DFT results

bare non-crystalline InGaZnO₄, surface In atom (bonded to 4 O, and to C of the adsorbate; 1.1 Å below the adsorbate-free surface's top heavy atom) beside intact adsorbed AlMe3, adsorption density 0.86 nm⁻² / PBEsol ΔSCF on r2SCAN+rVV10 geometries (remark: its lab check passed, but had no case like this; one small patch, and a learned potential made the glass; at best metastable, as a reacted form is lower) / core-level In 3d5/2 binding-energy shift (relative to the substrate's own line): 0.03 eV
zinc-blende BP (F4̄3m), F_P / HSE06 hybrid DFT / emission width at 300 K (electron capture at charge +1): 0.22 eV
Zn on free-standing 1L h-BN with a V_B whose 3 under-coordinated rim atoms are replaced by O / RPBE on r2SCAN+rVV10 geometries (remark: not checked against measurements) / barrier to pass through the sheet from where it lands: 5.39 eV
gas-phase reaction Al(OiPr)3 + H2S → Al(OiPr)2(SH) + iPrOH / PBE0-D3(BJ) / magnitude of the transition state's imaginary frequency: 668 cm-1 / S-H distance in the transition state (breaking bond): 1.510 Å / Al-O distance in the transition state (breaking bond): 1.783 Å / O-H distance in the transition state (forming bond): 1.411 Å / Al-S distance in the transition state (forming bond): 2.449 Å
diamond-cubic Ge, Hf_Ge, charge state 0, optimized geometry with off-center Hf, similar to an interstitial-vacancy complex / r2SCAN meta-GGA (remark: rough, as its electronic state depends on the k-points) / distance from Hf to Ge (the 6th nearest Ge among the neighbors of Hf and of its starting site): 2.70 Å / stretching force constant between Hf and Ge (the 6th nearest Ge among the neighbors of Hf and of its starting site): 5.0 eV/Å² / distance from Hf to Ge (the 7th nearest Ge among the neighbors of Hf and of its starting site): 3.04 Å / stretching force constant between Hf and Ge (the 7th nearest Ge among the neighbors of Hf and of its starting site): 1.7 eV/Å² / distance from Hf to Ge (the 8th to 9th nearest Ge among the neighbors of Hf and of its starting site): 3.06 Å / stretching force constant between Hf and Ge (the 8th to 9th nearest Ge among the neighbors of Hf and of its starting site): 1.6 eV/Å²
amorphous HfO2 with 6.7 OH per nm², reaction O-H* + Hf(MeCp)2Me(OMe) → O-Hf(MeCp)2(OMe)* + CH4 (Hf(MeCp)2Me(OMe) = methoxo(methyl)bis(methylcyclopentadienyl)hafnium) at a full inhibitor layer of butanethiol (bound by BuSH + OH* → C4H9S* + H2O; 3.3 per nm²), 1.19 nm² cell, gas at 10 Pa / transition-state theory on r2SCAN+rVV10 (remark: not checked against measurements; a surface atom is drawn up, over an unknown barrier; an unconfirmed saddle; one patch of a glass that a learned potential made; with estimated vibrations) / log10 of the prefactor of the reaction from the adsorbed state in s⁻¹ (250 °C): 10.1 / log10 of the rate constant of the reaction from the adsorbed state in s⁻¹ (250 °C): -15.2
gas-phase dissociative ionization e⁻ + InCl(OEt) → InCl + OEt⁺ (rearranged) + 2 e⁻ / ωB97M-V//ωB97X-D3(BJ) (remark: not checked against measurements) / thermochemical threshold energy at 0 K: 7.26 eV
the reaction CH3CH(CH)NC(CH3)O* + O* → CH3CH(C)NC(CH3)O* + OH* on Co(0001) / RPBE//rev-vdW-DF2 (remark: not checked against measurements) / reaction energy (each species adsorbed separately): 0.14 eV
amorphous mixed oxide of indium, gallium and zinc in the atomic proportions 5:1:6, O atom (neighbours Zn at 1.89 Å (which has 4 O), Zn at 1.91 Å (4 O), Zn at 2.07 Å (3 O), In at 2.21 Å (7 O); 2.88 Å from the defect) at an O vacancy (charge 0; the missing O was bonded to 1 In and 3 Zn; nearest metals In at 1.5 Å, Zn at 1.5 Å, Zn at 2.4 Å, Zn at 2.9 Å and In at 3.5 Å) / r2SCAN with a full core hole (remark: such values missed their lab check; a learned potential made the glass; it may ionize in a larger cell) / shift of the onset of the O K-edge absorption (relative to the same atom without the defect): 0.51 eV / shift of the centroid of the O K-edge absorption (relative to the same atom without the defect): 0.25 eV
oxygen vacancy (V_O) in amorphous indium gallium oxide with In:Ga = 1:2, realization no. 2 of the 180-atom cell / r2SCAN meta-GGA (remark: a learned potential made the glass; not checked against measurements; corrected for the glass's own relaxation) / long-range migration barrier from the deepest site (charge +2): 1.39 eV
gas-phase dissociative ionization e⁻ + FeCp(NH2) → FeCp + NH2⁺ + 2 e⁻ / B2GP-PLYP-D3(BJ)//ωB97X-D3(BJ) (remark: not checked against measurements; a ground state's spin is unsure) / thermochemical threshold energy at 0 K: 14.67 eV
H₂O on the α-cristobalite SiO₂(101) facet with 4.9 F atoms per nm², molecular adsorption, coverage 0.61 nm⁻² / r2SCAN+rVV10 (remark: not checked against measurements) / adsorption energy (negative if bound): -0.35 eV
Ru3 cluster on Cu(100), before reaction with the surface / r2SCAN+rVV10 (remark: this method missed its lab check; the heaped form may be barely stable, or a saddle) / energy of the heaped or upright form less the flat-lying form: 1.46 eV
gas-phase dissociation CoMe → Co + CH3 / B2GP-PLYP-D3(BJ)//ωB97X-D3(BJ) (remark: not checked against measurements; the double hybrid and the other functionals disagree; spin-contaminated; an electronic state is unsure) / bond dissociation energy at 0 K: 1.75 eV
Ir2 cluster on Pt(111), lowest-energy geometry found, no chemical reaction with the support / r2SCAN+rVV10 (remark: this method missed its lab check; includes a change of the slab's own moment; the program warned about an electronic state) / binding energy per atom against isolated adatoms (positive if bound): 0.49 eV / energy to detach one atom as an isolated adatom: 0.98 eV
SiO2 on the polar faces of Al0.25Ga0.75N, N atom (bonded to 1 Al at 1.88 Å and 3 Ga at 1.91 to 2.03 Å; 0.8 Å into the Al0.25Ga0.75N from the interface at the N face (000-1) of Al0.25Ga0.75N) in a stack / PBEsol ΔSCF on HSE06 geometries (remark: atoms' shifts narrowly missed their lab check; one small model of the interface) / core-level N 1s binding-energy shift (relative to the mean line inside the Al0.25Ga0.75N): -0.01 eV / initial-state part of the N 1s shift (relative to the mean line inside the Al0.25Ga0.75N): -0.20 eV / final-state (screening) part of the N 1s shift (relative to the mean line inside the Al0.25Ga0.75N): 0.19 eV
Si(100)-(2×1) with two H per dimer, one on each dimer atom, reaction [C4H9O3P]H* + HfCl4 → [C4H9O3P]HfCl3* + HCl at a full inhibitor layer of butylphosphonic acid (bound by BuPO3H2 + H* → PC4H10O3* + H2; 5.1 per nm²), less one molecule per cell,, surface cell area 1.18 nm², p = 10 Pa / transition-state theory on optB88-vdW//r2SCAN+rVV10 (remark: not checked against measurements; from a constrained structure, not a true saddle; the products lie above the transition state; with estimated vibrations) / log10 of the net rate per site in s⁻¹, ignoring competing reactions (150 °C): -0.9 / log10 of the net rate per site in s⁻¹, ignoring competing reactions (250 °C): -0.6 / log10 of the net rate per site in s⁻¹, ignoring competing reactions (350 °C): -0.5
third transition state in the aqueous cleavage of the Si-N bond of Si(OH)3-NH2 (a cluster model of silicon nitride) by water (helped by ethylenediamine), 3 further explicit waters, etchant at 1 mol/L, associative path; at this point: Si-N breaks / ωB97M-V/SMD//B3LYP-D4 / Si-N Wiberg bond order (bond to the leaving group): 0.21 / intrinsic atomic orbital charge on the central Si: 1.87 e / intrinsic atomic orbital charge on the leaving N: -0.80 e
4H-SiC (P6₃mc), Niᵢ, 4H polytype, charge +1, spin 1/2, about Cs symmetry, nucleus: Si with 4 C at 1.85 to 2.00 Å and 1 Ni at 2.26 Å, 2.26 Å from the atom with the most spin / HSE06 hybrid DFT / net spin on the atom (in its Voronoi cell): 0.018 electrons / net p spin on the atom (in its PAW sphere): 0.015 electrons / net d spin on the atom (in its PAW sphere): 0.001 electrons
gaseous Ir(MeCp)(cod), name: (1,5-cyclooctadiene)(methylcyclopentadienyl)iridium / ωB97X-D3(BJ) / shortest Ir-C distance (center to ligand): 2.091 Å / longest Ir-C distance (center to ligand): 2.278 Å / MeCp-Ir-cod angle: 180 degrees
[Zr(H₃SiO₄)₂(OH)₂(H₂O)₃](aq), pentagonal bipyramidal, singlet, ligand bound by 2 O, protonated at O ×6; ligand, in any protonation state: silicate / B3LYP-D4/C-PCM with 12 explicit outer waters / mean bond length from Zr to the ligand's O: 2.071 Å / mean bond length from Zr to hydroxide: 2.080 Å / mean bond length from Zr to water: 2.355 Å / number of hydrogen bonds donated to the outer waters: 9 / number of hydrogen bonds accepted from the outer waters: 9
one chlorine atom adsorbed on the bare (001) face of β-phase Mo₂N / transition-state theory on rev-vdW-DF2 (remark: the same calculation in r2SCAN+rVV10 missed its lab check on barriers) / rate per path of hopping in the second easiest direction (25 °C): 1.9e+07 s⁻¹ / rate per path of hopping in the second easiest direction (100 °C): 1.9e+08 s⁻¹ / rate per path of hopping in the second easiest direction (250 °C): 2.6e+09 s⁻¹ / rate per path of hopping in the second easiest direction (400 °C): 1.1e+10 s⁻¹
a-Al₂O₃-coated a-InGaZn₄O₇, O atom (bonded to 1 H at 0.98 Å and 3 Zn at 2.00 to 2.09 Å; bonded to the added H; 5.3 Å into the amorphous InGaZn4O7 from the interface) at Sn on Zn's site with added H (charge +3; 3.3 Å into the amorphous InGaZn4O7 from the interface) in a stack / HSE06 ΔSCF (remark: atoms' shifts narrowly missed their lab check; one small model of the interface) / core-level O 1s binding-energy shift (relative to the same atom without the defect): 2.46 eV
gas-phase dissociation Nb(OMe)⁺ → Nb⁺ + OCH3 / ωB97M-V//ωB97X-D3(BJ) (remark: not checked against measurements; unsure, as CCSD(T) disagrees; an atom's spin-orbit lowering may be too small) / dissociation energy at 0 K: 4.65 eV